- SrMgO2 (Pnma, no. 62): r2SCAN+D4 (remark: doubtful) directional harmonic mean hole mass ⟨1/mh*⟩⁻¹ 1.746 m₀